Computed values

crystal, symmetry, theory, film's extinction coefficient k at 193 nm, film's refractive index n at 193 nm, thickness for an optical density of 3 at 193 nm [nm]
Pd2Bi, "I4/mmm, tetragonal", "r²SCAN, with independent particles", 1.89, 1.32, 58
Fe2IrGa, "F-43m, cubic", "r²SCAN, with independent particles", 1.70, 1.61, 63